First-principles data

Within PBEsol, Mg3ZnS3Se (space group P3m1) is found to have a volume of 22.5 Å³ per atom. NiAs-type CrS (space group P63/mmc) (on the lattice of NbS) was studied in HSEsol (remark: doubtful), where its lowest optical phonon at the zone centre (negative if imaginary) equals -649.1 cm⁻¹. TiSiO4 (space group Cmmm) (sheared by +1.5% between the [010] and [001] axes) was studied in rigid-ion Morse (force field), where its energy relative to the unstrained cell equals 0.391 meV/atom and its shear stress equals 0.910 GPa. Within HSE06, LaAgIn5 (space group P4/mmm) (remark: without LO-TO splitting) is found to have a top optical phonon of 153 cm⁻¹. Mn2As2O7 (space group C2/m) was studied in optB86b-vdW (remark: not the ground state), where its calculated band gap equals 0.17 eV. GaSnO3 (space group P-31m) was studied in PET-OMat-S (machine-learned potential), where its volume equals 15.3 Å³ per atom. Within HSE06, NbVW (space group P-3m1) (sheared by +3.6% between the [0001] and [1-100] axes) is found to have a calculated band gap of 0.00 eV. Within TM, ReB (space group Pnma) is found to have a calculated band gap of 0.00 eV.